Simulation summary

With r2SCAN+rVV10 with HSE06 band edges, we obtain for the As interstitial in galena (PbS) [Fm-3m, #225] (dopant-favourable growth limit, μ_As − μ_As(elemental) = 0 eV) (remark: a lower state may be missing; not checked against measurements) an E_form at the VBM (q = +2) of 2.46 eV, an E_form at the VBM (q = +1) of 2.38 eV, an E_form at the VBM (q = 0) of 2.91 eV, an E_form at the VBM (q = -1) of 3.22 eV and a formation energy ΔE_f with the Fermi level at the center of the bandgap of 2.79 eV.

With r2SCAN with HSE06 band edges, we obtain for a Na-on-Ga substitution in ordered Ga0.875Al0.125As [F-43m, #216] (ordered alloy, site 24g, 4 × As at ⟨d⟩ = 2.46 Å, defect-favouring growth conditions, Δμ(Na) = -0.85 eV and Δμ(Ga) = -0.72 eV vs. the elements) (remark: a lower state may be missing; not checked against measurements) an E_form at the VBM (q = -1) of 3.12 eV, an E_form at the VBM (q = -2) of 3.68 eV and a formation energy ΔE_f with the Fermi level at the center of the bandgap of 2.20 eV.

With r2SCAN+rVV10 with HSE06 band edges, we obtain for interstitial N in rhombohedral Bi2Se3 [R-3m] (in the growth that favours it most, with chemical potentials relative to the elements of -1.03 eV for N) (remark: a lower state may be missing; not checked against measurements) an E_form at the VBM (q = +2) of 3.46 eV, an E_form at the VBM (q = +1) of 3.70 eV, an E_form at the VBM (q = 0) of 4.09 eV, an E_form at the VBM (q = -1) of 4.30 eV, an E_form at the VBM (q = -3) of 6.61 eV and a formation energy ΔE_f with the Fermi level at the center of the bandgap of 3.90 eV.

With r2SCAN with HSE06 band edges, we obtain for a Rh-on-Mg substitution in ordered Mg0.5Zn0.5O [Pmc2_1, #26] (chemically ordered alloy, growth conditions giving the lowest formation energy, Δμ(Rh) = 0 eV, Δμ(Mg) = -4.36 eV with respect to elemental Rh and Mg) (remark: the host itself is unstable; the chemical potentials are unsure; not checked against measurements) an E_form at the VBM (q = +2) of -1.07 eV, an E_form at the VBM (q = +1) of 0.03 eV, an E_form at the VBM (q = 0) of 2.00 eV, an E_form at the VBM (q = -1) of 5.88 eV, an E_form at the VBM (q = -2) of 10.69 eV and a formation energy ΔE_f with the Fermi level at the center of the bandgap of 1.96 eV.